DFT-r2SCAN predicts that Bi2 Cu1 K1 O2 Se2 in #115 (remark: doubtful) has a harmonic mean of the directional hole effective masses of 0.894 m_e.
DFT-PBEsol predicts that Zr2PdNi3Al2 in P3m1 has an average volume per atom of 15 Å³/atom.
PET-OMAD-S (machine-learned potential) predicts that Pb1 Se3 Te1 Zn3 in #25 has a softest optical mode frequency at q = 0 (negative if unstable) of 28.09 cm-1.
PET-OMAD-S (machine-learned potential) gives Au1 Mg3 Rh4 in #141 (external pressure of 2.5 GPa) an average volume per atom of 14 Å³/atom.
rVV10 gives tetracyanoethylene in #221 (remark: doubtful: two programs disagree under rVV10) a total energy with respect to the P21/c structure of -148.6 meV atom⁻¹.
PET-MAD-S 1.6+D3(BJ) (machine-learned potential) predicts that Al2 N1 P1 in #160 has a Hill shear modulus of 68.43 GPa, a modulus of elasticity (Hill average) of 173.5 GPa, a single-crystal elastic constant C11 of 209.8 GPa, a single-crystal elastic constant C12 of 61.01 GPa, a single-crystal elastic constant C13 of 74.22 GPa and a single-crystal elastic constant C33 of 300.2 GPa.
rSCAN gives Ni3 Ru1 in #221 (remark: doubtful: it includes the strain energy of another functional's geometry) a ΔEf of 0.2 eV per atom.
HISS gives Co1 Hf4 Se8 in #12 a maximum site-projected spin moment of 1.960 μB.